First-principles data

Sc3NiGa3Ge2 in P-62m by HSEsol => theoretical band-gap energy 0.00 eV
Mg2NbIr (1 1 0) surface in F-43m, slab thickness = 9.0 Å by N12 (remark: doubtful: it includes the strain energy of another functional's geometry) => surface energy per unit area 2.00 J m-2
Ga5AlSb6 in Pmm2, O_i[0] center, 24 atoms per supercell, pure elements as reference by PBEsol+D3(BJ) (remark: doubtful: it includes the strain energy of another functional's geometry) => formation energy -2.31 eV
Sc4BiSe2 in P21/m, Sb_Bi center, on 1 of 4 sublattice sites by PET-OMAD-S (machine-learned potential) => energy of substitution -0.57 eV
Al2In2PAsSb2 in Amm2 by r²SCAN => direction-averaged hole mass mh (harmonic mean) 0.148 m_e, isotropic shear modulus μ (Hill approximation) 31.77 GPa, Hill-averaged Young's modulus 80.82 GPa, mixing enthalpy with respect to Amm2 Al4PAsSb2 and Amm2 In4PAsSb2 10.06 meV per atom, ν (Hill average) 0.272, calculated Vickers hardness (empirical relation) 4.797 GPa
PdNiGe in P31m, Ga substituting for Ge (next to 6 Ni and 3 Pd), 1 in 9 by PET-OMAD-S (machine-learned potential) => energy of substitution 0.15 eV
Ti7Al in Fm-3m, V_Ti[0] center (next to 2 Al and 10 Ti), in the titanium-rich limit, using a cell of 32 atoms by r²SCAN => formation energy 2.22 eV
Nb2RuAl3 (10-10) surface in P63/mmc, slab thickness = 8.9 Å by GGA-PBEsol => DOS near EF (about ±0.2 eV) 0.620 states/eV per atom
BaCaGe in Pnma, (100) surface, 12.7 Å film by r²SCAN+SOC (remark: doubtful: it includes the strain energy of another functional's geometry) => surface energy per unit area 0.91 J m-2
BaAuSbTe3 in P21/m, (010) surface, 8.9 Å film by HSE => ionization potential (IP) 4.71 eV
BaCuGe3, (100) film, about 9 Å thick (on the ordered crystal's own axes) by GGA-PBEsol => WF 3.62 eV
CrZn6 in I4/mmm by r²SCAN => unit-cell parameter a 5.327 Å, lattice parameter c 7.535 Å
InAlAsSb in P3m1, In_As[0] center, 36-site supercell by AM05 => theoretical energy gap between occupied and unoccupied states 0.000 eV
InGa7As2Sb6 in P1, V_As[0] center (next to 2 Ga and 2 In), 32 atoms per supercell, pure elements as reference by r²SCAN => formation energy 2.72 eV
Hg3SSe2 in Cmc21, (100) surface, 19.2 Å film by GGA-PBEsol => surface energy per unit area 0.18 J m-2
Ge4Te3SSe4 in P1 by PET-MAD-S 1.6+D3(BJ) (machine-learned potential) => bulk elastic modulus 16 GPa
CoCuSn4 in P4/mmm, (101) surface, 14.4 Å film by HSE12s (remark: doubtful: the cells may be in different spin or electronic states, so their differences needn't come from the stated change) => WF 4.41 eV
Al3PAs2 (10-10) surface in P63mc, slab thickness = 3.4 Å by r²SCAN => surface energy per unit area 0.64 J m-2
potassium bisulfide (11-20) surface in R3m, slab thickness = 9.8 Å by HSE => EA 1.48 eV
RhCo4 (10-11) surface in R-3m, slab thickness = 4.4 Å by GGA-PBEsol => net magnetization 1.56 Bohr magnetons per atom
VRuCoSi3 in R3m, Pd_Ru center, on 1 of 4 sublattice sites by GGA-PBEsol => DOS near EF (about ±0.4 eV) 0.638 states/eV per atom
V2Fe3Ge in P63/mmc, v_Fe[0] center, 36-site supercell by BEEF-vdW (remark: doubtful) => DOS near EF (about ±0.4 eV) 1.115 states/eV per atom, spin polarisation in the vicinity of the Fermi level 10.90 %, total magnetic moment per cell 26.45 μ_B, highest spin moment of any atom 1.999 μ_B
CaCoTeO5 in C2/c by r²SCAN => average volume per atom 13.0 Å^3/atom
Al2SeSTe in Cc by r²SCAN => ΔHf -0.96 eV per atom